r2SCAN+rVV10 run on BiCuSr in P63/mmc, (10-13)-oriented surface finished: γ_surf = 0.9 J/m^2
PBEsol run on Si: silicon with 2 B added and 1 Si removed, structure 88dee1 finished: E_rel (start = 0) = 0.03 eV
HSE06+D3 run on Bi3O2Cl5 in P-1 finished: cell volume per atom = 23 A^3/atom
r2SCAN+rVV10 run on Au2Y in I4/mmm, (110)-oriented surface finished: γ_surf = 1.2 J/m^2